First-principles data

Crystal & Space group & Method & Result \\
\hline
AlRbBr$_6$ & P1, no. 1 & r²SCAN+rVV10 & ⟨q$_{Bader}$⟩(Rb) 0.87 e; ⟨q$_{Bader}$⟩(Al) 2.36 e; ⟨q$_{Bader}$⟩(Br) -0.54 e \\
monoclinic CsHO10P3V & C2/c & r²SCAN+U & ⟨q$_{Bader}$⟩(Cs) 0.92 e; ⟨q$_{Bader}$⟩(V) 2.08 e; ⟨q$_{Bader}$⟩(H) 0.68 e; ⟨q$_{Bader}$⟩(P) 3.89 e; ⟨q$_{Bader}$⟩(O) -1.53 e \\